Simulation summary

Task: estimate the ωB97M-V//ωB97X-D3(BJ) result for the gas-phase dissociation IrCp(N2) → Ir(N2) + Cp (remark: not checked against measurements).
Answer: bond cleavage energy at 0 K 3.46 eV

Q: What does B2GP-PLYP-D3(BJ)//ωB97X-D3(BJ) give for the reaction MoOFCl(g) → MoOF(g) + Cl(g) (remark: not checked against measurements)?
A: The bond cleavage energy at 0 K is 4.37 eV.

Task: estimate the B2GP-PLYP-D3(BJ)//ωB97X-D3(BJ) result for the gas-phase dissociation TaCl3(OiPr) → TaCl2(OiPr) + Cl (remark: not checked against measurements).
Answer: bond cleavage energy at 0 K 4.34 eV

Q: What does CCSD(T)//ωB97X-D3(BJ) give for the gas-phase dissociation SH(OMe) → S(OMe) + H (remark: not checked against measurements)?
A: The bond cleavage energy at 0 K is 3.26 eV.

Q: What does PBE0-D3(BJ)//ωB97X-D3(BJ) give for the gas-phase dissociation GaH(NMe2)2 → GaH(NMe2) + NMe2 (remark: not checked against measurements)?
A: The bond cleavage energy at 0 K is 3.04 eV.

Task: estimate the CCSD(T)//ωB97X-D3(BJ) result for the gas-phase dissociation Si(SiH3)Cl2 → Si(SiH3)Cl + Cl (remark: not checked against measurements).
Answer: bond cleavage energy at 0 K 3.49 eV

Q: What does PBE0-D3(BJ)//ωB97X-D3(BJ) give for the gas-phase dissociation SnMe3(Me-amd) → SnMe3 + Me-amd (Me-amd: N,N'-dimethylacetamidinato) (remark: not checked against measurements)?
A: The bond cleavage energy at 0 K is 2.99 eV.

Q: What does PBE0-D3(BJ)//ωB97X-D3(BJ) give for the gas-phase dissociation ZrCl4(OMe2) → ZrCl3(OMe2) + Cl (remark: not checked against measurements)?
A: The bond cleavage energy at 0 K is 4.67 eV.

Q: What does PBE0-D3(BJ)//ωB97X-D3(BJ) give for the gas-phase dissociation BH3(py) → BH3 + pyridine (py: pyridine) (remark: not checked against measurements)?
A: The bond cleavage energy at 0 K is 1.49 eV.

Task: estimate the r2SCAN-D4//ωB97X-D3(BJ) result for gas-phase GaH(NH3) fragmentation yielding GaH and NH3 (remark: not checked against measurements).
Answer: bond cleavage energy at 0 K 0.46 eV

Task: estimate the PBE0-D3(BJ)//ωB97X-D3(BJ) result for the reaction LaOBr(g) → LaBr(g) + O(g) (remark: not checked against measurements; a ground state's spin is unsure).
Answer: bond cleavage energy at 0 K 7.51 eV

Q: What does r2SCAN-D4//ωB97X-D3(BJ) give for the gas-phase dissociation InF3(thf) → InF2(thf) + F (thf: tetrahydrofuran) (remark: not checked against measurements)?
A: The bond cleavage energy at 0 K is 4.65 eV.

Q: What does B2GP-PLYP-D3(BJ)//ωB97X-D3(BJ) give for gas-phase Cr(CO)4 fragmentation yielding Cr(CO)3 and CO (remark: not checked against measurements; the double hybrid and the other functionals disagree; a ground state's spin is unsure)?
A: The bond cleavage energy at 0 K is 2.88 eV.

Q: What does ωB97M-V//ωB97X-D3(BJ) give for the reaction PH2I(g) → PHI(g) + H(g) (remark: not checked against measurements)?
A: The bond cleavage energy at 0 K is 3.28 eV.

Task: estimate the B2GP-PLYP-D3(BJ)//ωB97X-D3(BJ) result for gas-phase AsO2(OH) fragmentation yielding AsO2 and OH (remark: not checked against measurements).
Answer: bond cleavage energy at 0 K 3.13 eV

Q: What does B2GP-PLYP-D3(BJ)//ωB97X-D3(BJ) give for the gas-phase dissociation (COF)2 → CFCFO + O (parent molecule: oxalyl fluoride) (remark: not checked against measurements; a ground state's spin is unsure)?
A: The bond cleavage energy at 0 K is 7.70 eV.

Q: What does PBE0-D3(BJ)//ωB97X-D3(BJ) give for the reaction RuI2(CO)3(g) → RuI(CO)3(g) + I(g) (remark: not checked against measurements)?
A: The bond cleavage energy at 0 K is 2.02 eV.

Q: What does PBE0-D3(BJ)//ωB97X-D3(BJ) give for the reaction SeO2F2(g) → SeO2F(g) + F(g) (remark: not checked against measurements)?
A: The bond cleavage energy at 0 K is 3.23 eV.

Q: What does CCSD(T)//ωB97X-D3(BJ) give for the gas-phase dissociation YMe2(OH) → YMe(OH) + CH3 (remark: not checked against measurements)?
A: The bond cleavage energy at 0 K is 2.77 eV.

Task: estimate the CCSD(T)//ωB97X-D3(BJ) result for the gas-phase dissociation TeH(tBu) → Te(tBu) + H (remark: not checked against measurements).
Answer: bond cleavage energy at 0 K 2.73 eV

Task: estimate the CCSD(T)//ωB97X-D3(BJ) result for the gas-phase dissociation GaMe3(CO) → GaMe3 + CO (remark: not checked against measurements).
Answer: bond cleavage energy at 0 K 0.17 eV

Task: estimate the ωB97M-V//ωB97X-D3(BJ) result for the gas-phase dissociation SiH2(NEt2)2 → SiH2(NEt2) + NEt2 (remark: not checked against measurements).
Answer: bond cleavage energy at 0 K 3.99 eV

Task: estimate the B2GP-PLYP-D3(BJ)//ωB97X-D3(BJ) result for the gas-phase dissociation GeMeCl → GeCl + CH3 (remark: not checked against measurements).
Answer: bond cleavage energy at 0 K 2.67 eV

Task: estimate the ωB97M-V//ωB97X-D3(BJ) result for the gas-phase dissociation NbO(OH) → Nb(OH) + O (remark: not checked against measurements).
Answer: bond cleavage energy at 0 K 7.38 eV